Calculated properties

1. tetragonal Zr2Pd2In [P4/mbm, #127]: r²SCAN (remark: metallic, and in good metals electrons carry most of the heat) bulk over shear modulus 2.65, longitudinal sound speed 4.88 km/s, transverse sound speed 2.45 km/s, mean sound speed 2.74 km/s, Debye temperature 305 K, minimum lattice thermal conductivity 0.76 W/(m K)
2. orthorhombic CaSc2Cu4Si4 [Immm, #71]: r²SCAN resistivity times mean free path along worst axis 60.4 ×10⁻¹⁶ Ω m²
3. Ru2Rh [Cmcm]: r²SCAN shear modulus 166 GPa, Young's modulus 425 GPa, Poisson ratio 0.28, density 12.5 g/cm³, hydrostatic bulk modulus 319 GPa, universal anisotropy index 0.19
4. Pd3CuAs [P21/m]: r²SCAN interband ε2 (0.5 eV) 67, interband ε2 (0.75 eV) 52, interband ε2 (1 eV) 47, interband ε2 (1.25 eV) 32, interband ε2 (1.5 eV) 27, interband ε2 (2 eV) 18
5. triclinic La3CoCu [P-1, #2]: r²SCAN states at the Fermi level per eV per atom of its element (La 5d) 0.93, states at the Fermi level per eV per atom of its element (La 4f) 0.088, states at the Fermi level per eV per atom of its element (Co 3d) 0.54, states at the Fermi level per eV per atom of its element (Cu 3d) 0.065
6. tetragonal Y2IrAl4Ge2 [I4/mmm, #139]: r²SCAN field gradient Vzz (Ge) -0.66 ×10²¹ V/m², field gradient's asymmetry (Ge) 0.00, quadrupole coupling size (Ge) 3.11 MHz, highest NQR line (Ge) 0.518 MHz
7. orthorhombic CoIr3 [Pmm2, #25]: r²SCAN permittivity at 633 nm (ε1) -12, permittivity at 633 nm (ε2) 44
8. tetragonal Ta5Ge3 [I4/mcm, #140]: r²SCAN interband ε2 (0.5 eV) 68, interband ε2 (0.75 eV) 44, interband ε2 (1 eV) 31, interband ε2 (1.25 eV) 31, interband ε2 (1.5 eV) 24, interband ε2 (2 eV) 18
9. rhombohedral Ca2BiAt [R-3m, #166]: r2SCAN+rVV10 shifted to the HSE06 gap calculated onset above band gap 0.20 eV, onset of direct absorption at 10 per μm 2.15 eV, direct absorption at 589 nm 8.7 per μm, efficiency of an ideal solar cell 0.5 μm thick by direct absorption 26.6 %
10. C9H10ClNO3 [Cc]: r2SCAN+rVV10 quadrupole coupling size (Cl) 70.4 MHz, highest NQR line (Cl) 35.2 MHz
11. tetragonal RbLiMgS2 [I-4m2, #119]: r²SCAN energy above hull 0.0 meV/atom, cohesive energy 3.56 eV/atom, density 2.57 g/cm³
12. orthorhombic Ca6Rh2Pd [Immm, #71]: r²SCAN plasma frequency 2.44 eV, rms Fermi velocity 3.55 ×10⁵ m/s, resistivity times mean free path 31.5 ×10⁻¹⁶ Ω m², lowest plasma frequency 2.37 eV, highest plasma frequency 2.47 eV, resistivity times mean free path along best axis 30.5 ×10⁻¹⁶ Ω m²